Simulation summary

amorphous SiO2 with 4.1 OH per nm², reaction O-H* + O-NbF4* → (O)2NbF3* + HF (later ligand exchange; following O-H* + NbF5 → O-NbF4* + HF; the grafted Nb is bonded to one O and one OH of the surface), 1.45 nm² cell / transition-state theory on rev-vdW-DF2//r2SCAN+rVV10 (remark: r2SCAN+rVV10 missed its lab check on barriers; a lower path may exist; one patch of a glass that a learned potential made; the products lie above the transition state; the saddle may be that of another motion) / common logarithm of the reaction rate constant over the barrier (s⁻¹) at T = 100 °C: -1.4 / common logarithm of the reaction rate constant over the barrier (s⁻¹) at T = 200 °C: 1.8 / common logarithm of the reaction rate constant over the barrier (s⁻¹) at T = 300 °C: 3.9 / common logarithm of the reaction rate constant over the barrier (s⁻¹) at T = 400 °C: 5.4
otherwise H-covered InN(0001)-2×2 with N adatoms, reaction CH3* + H* → CH4(g) (recombinative desorption) at an adatom and the nearest rest atom (N-CH3 and In-H), 1.30 nm² cell / transition-state theory on RPBE//r2SCAN+rVV10 (remark: r2SCAN+rVV10 missed its lab check on barriers; a lower path may exist) / common logarithm of the reaction rate constant over the barrier (s⁻¹) at T = 400 °C: -14.6 / common logarithm of the reaction rate constant over the barrier (s⁻¹) at T = 550 °C: -9.4 / common logarithm of the reaction rate constant over the barrier (s⁻¹) at T = 700 °C: -5.8
Ge(001)-(2×1) with all other surface sites capped by H, reaction CH3* + H* → CH4(g) (recombinative desorption) at facing atoms of two dimer rows (Ge-CH3 and Ge-H), 2.56 nm² supercell / transition-state theory on HSE06-D3(BJ)//r2SCAN+rVV10 with a ωB97M-V cluster correction (remark: r2SCAN+rVV10 missed its lab check on barriers) / common logarithm of the reaction rate constant over the barrier (s⁻¹) at T = 300 °C: -12.4 / common logarithm of the reaction rate constant over the barrier (s⁻¹) at T = 400 °C: -8.6 / common logarithm of the reaction rate constant over the barrier (s⁻¹) at T = 500 °C: -5.8
clean (110)-oriented GaAs surface, reaction PH3(g) → PH2* + H* (dissociative adsorption; PH2 goes to the In atom and H to the As atom) at two bonded surface atoms (bare In and bare As), 1.35 nm² supercell / transition-state theory on r2SCAN+rVV10 (remark: this method missed its lab check on barriers; the adsorbed state is at another site) / log10 of the surface reaction rate constant in s⁻¹, starting from the adsorbed state, at 400 °C: 1.8 / log10 of the surface reaction rate constant in s⁻¹, starting from the adsorbed state, at 550 °C: 3.8 / log10 of the surface reaction rate constant in s⁻¹, starting from the adsorbed state, at 700 °C: 5.1
aminated monoclinic HfO2(001), with 3.8 bridging NH2 and 3.8 bridging OH per nm², reaction N-H* + SiH3(NiPr2) → N-SiH3* + HNiPr2 (first ligand exchange), cell area 1.06 nm² / transition-state theory on HSE06-D3(BJ)//r2SCAN+rVV10 (remark: r2SCAN+rVV10 missed its lab check on barriers; the products lie above the transition state) / base-10 logarithm of the forward reaction rate constant (s⁻¹) from the adsorbed complex at 100 °C: 0.7 / base-10 logarithm of the forward reaction rate constant (s⁻¹) from the adsorbed complex at 200 °C: 3.0 / base-10 logarithm of the forward reaction rate constant (s⁻¹) from the adsorbed complex at 300 °C: 4.6 / base-10 logarithm of the forward reaction rate constant (s⁻¹) from the adsorbed complex at 400 °C: 5.6
bare rutile GeO2(110) slab, etch step *Ge + *OH + HCl(g) → *Ge-Cl + H2O(g) (HCl turning OH into H2O; once the site has reacted with 1 HCl), cell area 1.07 nm² / transition-state theory on r2SCAN+rVV10 (remark: not checked against measurements; sensitive to the slab's thickness; the products lie above the transition state) / log10 k (k in s⁻¹, reaction from the adsorbed state, 25 °C): 11.4 / log10 k (k in s⁻¹, reaction from the adsorbed state, 250 °C): 11.6 / log10 k (k in s⁻¹, reaction from the adsorbed state, 600 °C): 11.8
hydroxylated α-Al2O3(0001) (15.3 bridging OH nm⁻²), reaction O-H* + SiMe2(OMe)2 → O-SiMe2(OMe)* + MeOH (first ligand exchange), cell area 1.37 nm² / transition-state theory on HSE06-D3(BJ)//r2SCAN+rVV10 (remark: r2SCAN+rVV10 missed its lab check on barriers; a higher saddle may lie on the way) / base-10 logarithm of the forward reaction rate constant (s⁻¹) from the adsorbed complex at 100 °C: -4.1 / base-10 logarithm of the forward reaction rate constant (s⁻¹) from the adsorbed complex at 200 °C: -0.5 / base-10 logarithm of the forward reaction rate constant (s⁻¹) from the adsorbed complex at 300 °C: 1.8 / base-10 logarithm of the forward reaction rate constant (s⁻¹) from the adsorbed complex at 400 °C: 3.5
a-Ta2O5 with 4.7 OH/nm², reaction O-H* + O-Ti(OiPr)3* → (O)2Ti(OiPr)2* + iPrOH (later ligand exchange; following O-H* + Ti(OiPr)4 → O-Ti(OiPr)3* + iPrOH; the grafted Ti is bonded to two O and one OH of the surface), 1.27 nm² supercell / transition-state theory on r2SCAN+rVV10 (remark: this method missed its lab check on barriers; one patch of a glass that a learned potential made; the products lie above the transition state) / log10(k/s⁻¹) from the start of the reaction path at 100 °C: 11.3 / log10(k/s⁻¹) from the start of the reaction path at 200 °C: 11.5 / log10(k/s⁻¹) from the start of the reaction path at 300 °C: 11.7 / log10(k/s⁻¹) from the start of the reaction path at 400 °C: 11.8
bare Al(111) surface, reaction SiH2Cl2 → SiH2Cl* + Cl* (dissociative adsorption), 1.10 nm² supercell / transition-state theory on rev-vdW-DF2//r2SCAN+rVV10 (remark: r2SCAN+rVV10 missed its lab check on barriers; a higher saddle may lie on the way; a lower path may exist) / log10 of the surface reaction rate constant in s⁻¹, starting from the adsorbed state, at 300 °C: 2.8 / log10 of the surface reaction rate constant in s⁻¹, starting from the adsorbed state, at 400 °C: 4.3
bare (100) facet of MgO, ligand transfer O* + SOBr2 → O-SOBr* + Br*, which hands Br to a top Mg atom (originally bonded to 5 O), 1.41 nm² supercell / transition-state theory on ωB97M-V//r2SCAN+rVV10 (remark: not checked against measurements; the ligand ends on another atom) / log10 of the surface reaction rate constant in s⁻¹ at 150 °C, from the adsorbed state: 7.5 / log10 of the surface reaction rate constant in s⁻¹ at 250 °C, from the adsorbed state: 8.4 / log10 of the surface reaction rate constant in s⁻¹ at 350 °C, from the adsorbed state: 9.1
bare Ag(111) surface, reaction CoCp(CO)2 → Co(C5H5)(CO)* + CO* (dissociative adsorption), 1.15 nm² supercell / transition-state theory on r2SCAN+rVV10 (remark: this method missed its lab check on barriers) / log10 of the surface reaction rate constant in s⁻¹, starting from the adsorbed state, at 300 °C: 7.3 / log10 of the surface reaction rate constant in s⁻¹, starting from the adsorbed state, at 400 °C: 8.1
a-Si2N2O (1.7 NH2 nm⁻², 3.4 OH nm⁻², 3.4 NH nm⁻²), etch step (*NH)2(*O)Si(OH) + H2O(g) + H2O(g) → (*NH)2Si(OH)2 + *OH + H2O(g) (H2O breaking the Si-O back bond, with a second H2O as the proton's relay), at the Si atom initially bonded to two O (1.62, 1.66 Å) and two N (1.70, 1.73 Å), 1.66 Å bond cleaved, 1.18 nm² surface cell / transition-state theory on r2SCAN+rVV10 (remark: this method missed its lab check on barriers; its edge-sharing tetrahedra may be unusually reactive; one patch of a glass that a learned potential made; one site of one small amorphous model; the surface is metastable, as it has a lower form) / log10 k (k in s⁻¹, reaction from the adsorbed state, 25 °C): -25.1 / log10 k (k in s⁻¹, reaction from the adsorbed state, 250 °C): -9.3 / log10 k (k in s⁻¹, reaction from the adsorbed state, 600 °C): -1.0
zinc-blende ZnS(110) covered with one H2S per outermost Zn, of which one third are split into SH and H, reaction S-H* + SiH3(NiPr2) → S-SiH3* + HNiPr2 (first ligand exchange), 1.22 nm² supercell / transition-state theory on ωB97M-V//r2SCAN+rVV10 (remark: r2SCAN+rVV10 missed its lab check on barriers; a barrierless path may exist; a lower path may exist; the products lie above the transition state; the reference surface relaxed to a lower form) / log10 of the surface reaction rate constant in s⁻¹, starting from the adsorbed state, at 100 °C: 5.1 / log10 of the surface reaction rate constant in s⁻¹, starting from the adsorbed state, at 200 °C: 6.6 / log10 of the surface reaction rate constant in s⁻¹, starting from the adsorbed state, at 300 °C: 7.5 / log10 of the surface reaction rate constant in s⁻¹, starting from the adsorbed state, at 400 °C: 8.2
adsorbate-free InP(110), reaction Ga(C2H5)3(g) → Ga(C2H5)2* + C2H5* (dissociative adsorption; Ga(C2H5)2 goes to the P atom and C2H5 to the In atom) at two bonded surface atoms (bare In and bare P), cell area 1.47 nm² / transition-state theory on rev-vdW-DF2//r2SCAN+rVV10 (remark: r2SCAN+rVV10 missed its lab check on barriers; a higher saddle may lie on the way) / base-10 logarithm of the forward reaction rate constant (s⁻¹) from the adsorbed complex at 400 °C: 8.8 / base-10 logarithm of the forward reaction rate constant (s⁻¹) from the adsorbed complex at 550 °C: 9.4 / base-10 logarithm of the forward reaction rate constant (s⁻¹) from the adsorbed complex at 700 °C: 9.8
AlN(10-10) with every surface Al capped by one NH2 and every surface N by one H, reaction N-AlMe2* + NH2 → N-AlMe(CH2)* + NH3 (hydrogen abstraction by a radical; following N-H* + AlMe3 → N-AlMe2* + CH4; the grafted Al is bonded to one N and one NH2 of the surface), cell area 0.93 nm² / transition-state theory on r2SCAN+rVV10 (remark: not checked against measurements) / base-10 logarithm of the forward reaction rate constant (s⁻¹) from the adsorbed complex at 100 °C: 9.6
otherwise bare Si(001)-(2×1), reaction SiHCl2* → SiHCl* + Cl* (decomposition of an adsorbed fragment; the group's Cl moves to a surface Si atom that is three or more bonds from its site, and its Si atom bonds to a surface Si atom that is two bonds from its site) at the two atoms of one dimer (Si-SiHCl2 and Si-H), 2.36 nm² supercell / transition-state theory on rev-vdW-DF2//r2SCAN+rVV10 (remark: r2SCAN+rVV10 missed its lab check on barriers; a state with two lone dangling bonds may have a lower, spin-polarized form; the reference surface relaxed to a lower form) / common logarithm of the reaction rate constant over the barrier (s⁻¹) at T = 400 °C: 8.4 / common logarithm of the reaction rate constant over the barrier (s⁻¹) at T = 600 °C: 9.3 / common logarithm of the reaction rate constant over the barrier (s⁻¹) at T = 800 °C: 9.9 / common logarithm of the reaction rate constant over the barrier (s⁻¹) at T = 1000 °C: 10.3
β-ZrF4 (-111) surface, ligand transfer F* + AlCl2(CH3) → Cl* + AlFCl(CH3), which hands Cl to a top Zr atom (originally bonded to 6 F), 1.80 nm² supercell / transition-state theory on r2SCAN+rVV10 (remark: this method missed its lab check on barriers; a higher saddle may lie on the way; the products lie above the transition state) / log10 of the surface reaction rate constant in s⁻¹ at 150 °C, from the adsorbed state: 5.4 / log10 of the surface reaction rate constant in s⁻¹ at 250 °C, from the adsorbed state: 6.9 / log10 of the surface reaction rate constant in s⁻¹ at 350 °C, from the adsorbed state: 7.9
Ge(001)-(2×1) with all other surface sites capped by H, reaction CH3* + H* → CH4(g) (recombinative desorption) at neighbouring atoms of two dimers in one row (Ge-CH3 and Sn-H), 2.56 nm² supercell / transition-state theory on HSE06-D3(BJ)//r2SCAN+rVV10 with a ωB97M-V cluster correction (remark: r2SCAN+rVV10 missed its lab check on barriers) / common logarithm of the reaction rate constant over the barrier (s⁻¹) at T = 300 °C: -10.0 / common logarithm of the reaction rate constant over the barrier (s⁻¹) at T = 400 °C: -6.5 / common logarithm of the reaction rate constant over the barrier (s⁻¹) at T = 500 °C: -4.0
bare Cu(111) surface, reaction O2 → O* + O* (dissociative adsorption), 0.88 nm² supercell / transition-state theory on rev-vdW-DF2//r2SCAN+rVV10 (remark: r2SCAN+rVV10 missed its lab check on barriers) / log10 of the surface reaction rate constant in s⁻¹, starting from the adsorbed state, at 100 °C: 11.9
clean (110)-oriented InAs surface, reaction Bi (adatom) + As (top layer) → Bi (top layer) + As (adatom) (an adatom's exchange into the top layer), 1.57 nm² supercell / transition-state theory on r2SCAN+rVV10 (remark: not checked against measurements) / common logarithm of the reaction rate constant over the barrier (s⁻¹) at T = 400 °C: 6.1 / common logarithm of the reaction rate constant over the barrier (s⁻¹) at T = 550 °C: 7.3 / common logarithm of the reaction rate constant over the barrier (s⁻¹) at T = 700 °C: 8.1
GaN(0001), with NH2 on three in four of the top Ga atoms and NH3 on the rest, etch step *Ga + *NH2 + HF(g) + H2O(g) → *Ga-F + H2O(g) + NH3(g) (HF turning NH2 into NH3, with H2O as the proton's relay), 1.05 nm² cell / transition-state theory on ωB97M-V//r2SCAN+rVV10 (remark: not checked against measurements; the polar slab has an unscreened field) / log10(k/s⁻¹) from an intermediate at 25 °C: -10.6 / log10(k/s⁻¹) from an intermediate at 250 °C: -0.2 / log10(k/s⁻¹) from an intermediate at 600 °C: 5.3
amorphous InGaZnO4 with 6.9 OH per nm², reaction O-H* + AlMe2(OiPr) → O-AlMe(OiPr)* + CH4 (first ligand exchange), 1.16 nm² cell / transition-state theory on HSE06-D3(BJ)//r2SCAN+rVV10 (remark: r2SCAN+rVV10 missed its lab check on barriers; one patch of a glass that a learned potential made) / base-10 logarithm of the forward reaction rate constant (s⁻¹) from the adsorbed complex at 100 °C: 1.8 / base-10 logarithm of the forward reaction rate constant (s⁻¹) from the adsorbed complex at 200 °C: 4.2 / base-10 logarithm of the forward reaction rate constant (s⁻¹) from the adsorbed complex at 300 °C: 5.8 / base-10 logarithm of the forward reaction rate constant (s⁻¹) from the adsorbed complex at 400 °C: 6.9
Pd(111) bearing 1.0 terrace Br per nm², etch step *Pd + *Br → PdBr(g) (the Pd is an adatom, and takes Br from the terrace), 1.05 nm² supercell / transition-state theory on RPBE//r2SCAN+rVV10 (remark: not checked against measurements; a higher saddle may lie on the way; its electronic state is in doubt; the products lie above the transition state) / log10(k [s⁻¹]) of the activated step at 25 °C: 9.9 / log10(k [s⁻¹]) of the activated step at 250 °C: 11.0 / log10(k [s⁻¹]) of the activated step at 600 °C: 11.5
hydroxylated (111) surface of bixbyite-type Y2O3, bearing 3.1 bridging OH groups per square nanometre, reaction O-H* + InMe3 → O-InMe2* + CH4 (first ligand exchange), 1.94 nm² supercell / transition-state theory on HSE06-D3(BJ)//r2SCAN+rVV10 (remark: r2SCAN+rVV10 missed its lab check on barriers) / log10 of the surface reaction rate constant in s⁻¹, starting from the adsorbed state, at 100 °C: -4.6 / log10 of the surface reaction rate constant in s⁻¹, starting from the adsorbed state, at 200 °C: -0.9 / log10 of the surface reaction rate constant in s⁻¹, starting from the adsorbed state, at 300 °C: 1.5 / log10 of the surface reaction rate constant in s⁻¹, starting from the adsorbed state, at 400 °C: 3.2
bare cubic TaN(100), distorted, reaction HfCl3* → HfCl2* + Cl* (further dissociation; following HfCl4 → HfCl3* + Cl*; the grafted Hf is bonded to one N of the surface), 1.54 nm² supercell / transition-state theory on r2SCAN+rVV10 (remark: not checked against measurements; its electronic state is in doubt; the ideal slab's distortion is peculiar to this cell) / common logarithm of the reaction rate constant over the barrier (s⁻¹) at T = 100 °C: 4.3 / common logarithm of the reaction rate constant over the barrier (s⁻¹) at T = 200 °C: 6.0 / common logarithm of the reaction rate constant over the barrier (s⁻¹) at T = 300 °C: 7.2 / common logarithm of the reaction rate constant over the barrier (s⁻¹) at T = 400 °C: 8.0
otherwise uncovered Si0.5Ge0.5(001)-2×1, commensurate with the silicon lattice at −2.0% strain, reaction BH2* → BH* + H* (decomposition of an adsorbed fragment; the group's H moves to a surface Si atom that is three or more bonds from its site, and its B atom bonds to a surface Si atom that is two bonds from its site) at the two atoms of one dimer (Si-BH2 and Si-H), 2.36 nm² supercell / transition-state theory on r2SCAN+rVV10 (remark: this method missed its lab check on barriers; a state with two lone dangling bonds may have a lower, spin-polarized form; one random arrangement of the alloy; the surface rearranged as it relaxed) / common logarithm of the reaction rate constant over the barrier (s⁻¹) at T = 400 °C: -1.9 / common logarithm of the reaction rate constant over the barrier (s⁻¹) at T = 600 °C: 1.7
fluorine-passivated wurtzite ZnO(10-10) with 11.9 fluorine atoms per nm², ligand transfer F* + TiBr4 → Br* + TiFBr3, which hands Br to a top Zn atom (originally bonded to 4 F and 1 O), 1.34 nm² supercell / transition-state theory on HSE06-D3(BJ)//r2SCAN+rVV10 (remark: r2SCAN+rVV10 missed its lab check on barriers; a higher saddle may lie on the way; a ligand has nearly transferred in the adsorbed state; a lower path may exist; the barrier may be largely the molecule's release from another site; the surface is metastable, as it has a lower form) / log10 of the surface reaction rate constant in s⁻¹ at 150 °C, from the adsorbed state: 3.8 / log10 of the surface reaction rate constant in s⁻¹ at 250 °C, from the adsorbed state: 5.8 / log10 of the surface reaction rate constant in s⁻¹ at 350 °C, from the adsorbed state: 7.1
clean InAs(001)-β2(2×4), reaction Zn(C2H5)2(g) → ZnC2H5* + C2H5* (dissociative adsorption) at the two atoms of one dimer (bare As and bare As), first-layer dimer, supercell area 2.96 nm² / transition-state theory on HSE06-D3(BJ)//r2SCAN+rVV10 (remark: r2SCAN+rVV10 missed its lab check on barriers; a lower path may exist) / log10 of the surface reaction rate constant in s⁻¹, starting from the adsorbed state, at 400 °C: 1.4 / log10 of the surface reaction rate constant in s⁻¹, starting from the adsorbed state, at 550 °C: 3.5 / log10 of the surface reaction rate constant in s⁻¹, starting from the adsorbed state, at 700 °C: 4.9
HfF4(100) slab, ligand transfer F* + AlCl2(CH3) → Cl* + AlFCl(CH3), which hands Cl to a top Hf atom (originally bonded to 6 F), 1.52 nm² supercell / transition-state theory on HSE06-D3(BJ)//r2SCAN+rVV10 (remark: r2SCAN+rVV10 missed its lab check on barriers; the products lie above the transition state) / log10 of the rate constant for crossing the barrier from the initial state, in s⁻¹, at 150 °C: 11.0 / log10 of the rate constant for crossing the barrier from the initial state, in s⁻¹, at 250 °C: 11.2 / log10 of the rate constant for crossing the barrier from the initial state, in s⁻¹, at 350 °C: 11.4
bare β-Mo2N(001), etch step *NH + HBr(g) → Br (on 3 Mo) + *NH-H (HBr splitting its H-Br bond; once the site has reacted with 1 HBr), 1.44 nm² cell / transition-state theory on r2SCAN+rVV10 (remark: not checked against measurements; a barrierless path may exist; a higher saddle may lie on the way; a lower path may exist; r2SCAN+rVV10's magnetism here may be an artefact; the saddle covers only a later part of the step; the surface is metastable, as it has a lower form) / log10 of the rate constant for crossing the barrier from the initial state, in s⁻¹, at 25 °C: -11.8 / log10 of the rate constant for crossing the barrier from the initial state, in s⁻¹, at 250 °C: -1.1 / log10 of the rate constant for crossing the barrier from the initial state, in s⁻¹, at 600 °C: 4.6
LaF3(0001), ligand transfer F* + AlCl(CH3)2 → CH3* + AlFCl(CH3), which hands CH3 to a top La atom (originally bonded to 9 F; already with 1 CH3 in place of as many F), 1.33 nm² cell / transition-state theory on HSE06-D3(BJ)//r2SCAN+rVV10 (remark: r2SCAN+rVV10 missed its lab check on barriers; a higher saddle may lie on the way; a lower path may exist; the products lie above the transition state) / log10 of the surface reaction rate constant in s⁻¹ at 150 °C, from the adsorbed state: -12.8 / log10 of the surface reaction rate constant in s⁻¹ at 250 °C, from the adsorbed state: -8.0 / log10 of the surface reaction rate constant in s⁻¹ at 350 °C, from the adsorbed state: -4.7
clean (110)-oriented GaP surface, reaction Te (adatom) + P (top layer) → Te (top layer) + P (adatom) (an adatom's exchange into the top layer), 1.25 nm² supercell / transition-state theory on ωB97M-V//r2SCAN+rVV10 (remark: not checked against measurements) / common logarithm of the reaction rate constant over the barrier (s⁻¹) at T = 400 °C: 4.0 / common logarithm of the reaction rate constant over the barrier (s⁻¹) at T = 550 °C: 5.6 / common logarithm of the reaction rate constant over the barrier (s⁻¹) at T = 700 °C: 6.8